Crystal & Symmetry & System & Theory & Remark & Result \\
\hline
Ga$_2$In$_3$PAs$_4$ & Cm & (010) facet, 4.2 Å film & PBEsol & - & theoretical electronic band gap 1.56 eV \\
Ti8CN4 & R-3m & neutral N vacancy (site 1 of 2), 26-atom cell, from the pure elements & r²SCAN+D3(BJ) & - & formation energy E$_f$ 4.37 eV \\
Lu$_2$Te$_3$ & R$\bar{3}$ & - & HSE06 & - & theoretical electronic band gap 1.65 eV \\
Zr2GaC & P63/mmc & (10-10) surface, 14.3 Å film & r2SCAN & - & DOS near E$_F$ (about ±0.2 eV) 0.432 states/eV per atom \\
AlLa$_6$Sb$_2$ & - & film, in (10$\bar{1}$0) orientation,, about 7 Å thick (on the ordered crystal's own axes), with Nd for the outermost La & PBEsol & - & nearest-neighbor distance averaged over all atoms 3.146 angstrom; distance between the outermost atomic planes 5.551 angstrom; first-neighbor distance from a substitutional site to the film's host atoms 3.146 angstrom \\
TaNi6Cu5 & P2/m & - & SevenNet-l3i5 (machine-learned potential) & - & volume 11.7 Å³/atom \\
AlFe$_2$Si & P4/mmm & - & PBEsol & - & bulk modulus B$_0$ 226 GPa \\
LaIrAl3 & I4mm & (100) surface, 4.3 Å film & HSE06 & - & DOS near E$_F$ (about ±0.2 eV) 0.417 states/eV per atom \\
rhombohedral Sb & R$\bar{3}$m & Zr$_\text{Sb}$ defect, 1 in 54 & r²SCAN+D3(BJ) & - & substitution energy E$_{sub}$ 0.37 eV \\
Pb5SSe3Te & Cm & - & LDA & doubtful & m$_h$* (harmonic average over directions) 0.115 m_e \\
ordered GeS$_{0.5}$Se$_{0.5}$ & P2$_1$/c & - & HSE06 & doubtful: it includes the strain energy of another functional's geometry & ΔH$_f$ -0.20 eV per atom \\
ZrPbSc$_2$O$_6$ & R3 & V$_\text{Zr}^{0}$ defect, 70-atom cell & PBEsol & - & theoretical occupied-unoccupied gap 0.949 eV \\
WMoV$_2$O$_{10}$ & P$\bar{4}$ & - & PBEsol & - & net spin moment 0.09 μB/atom \\
Ba3SiGe2O9 & R-3m & - & rigid-ion Morse (force field) & - & volume 12.9 Å³/atom \\
AuSn & P4/mmm & (110) surface, 14.6 Å film & WC & - & DOS near E$_F$ (about ±0.2 eV) 0.421 states/eV per atom \\
Sc$_2$S$_3$ & P$\bar{3}$m1 & 2D sheet, 3 layers & HSE06+D3 & - & cleavage energy 0.22 J/m2 \\